Computed values

MnSnCl6 (manganese tin chloride) (space group R3), 2D slab, 1-layer; PBE; valence band maximum below the vacuum level 6.09 eV